First-principles data

When ordered In0.5Ga0.5As0.25P0.5Sb0.25 (space group #3) (-1% (100) biaxial strain) is calculated with PBEsol, the min. optical phonon freq. at Γ (imag. as negative) is 50.48 1/cm.
We ran PET-OMat-S (machine-learned potential) on ordered Y2S2Te0.5Se0.5 (space group #12) and found that its speed of sound (shear waves, polycrystal) is 2.428 km s⁻¹ and its Debye temperature from elastic constants is 261.9 K.
We ran LDA on KMg2Cd2P3 (space group R-3m) and found that its volume per atom is 22.7 Å^3/atom.
When Ta4ZnGeC2 (space group #187) is calculated with r2SCAN, the phonon-limited basal-plane resistivity at room temperature is 61.81 micro-ohm cm, the ρc (phonon-limited, 300 K) is 65.55 micro-ohm cm, the e-ph coupling constant is 0.554 and the electron mean free path (EMFP) at room temperature is 4.293 nm.
When NaAlSiSe4 (space group #82) is calculated with r²SCAN+D3(BJ)+SOC, the calculated min. direct gap is 3.172 eV.
When LiBa4CuC2O10 (space group #121) (-0.75% [100] uniaxial strain) is calculated with HSE06, the calculated min. direct gap is 3.463 eV, the energy difference ΔE with respect to the unstrained lattice is 0.309 meV atom⁻¹ and the longitudinal stress in uniaxial tension (+) or compression (−) is -0.943 GPa.
We ran PBEsol on Mo2NiGa (space group #216) (keeping the Fe2NiGa lattice) and found that its net magnetization is 0.00 μB per atom.
We ran PBEsol on SrCa2O3 (space group #164) (under 3 GPa pressure) and found that its volume per atom is 14.3 Å^3/atom.